First-principles data

TaMoTe4, two-dimensional crystal
functional: r²SCAN
work function: 5.10 eV